Computed values

compound  symmetry  method  B0 [GPa]
Sn9Au8PtMg9  I-4m2, No. 119  DFT (r2SCAN)  81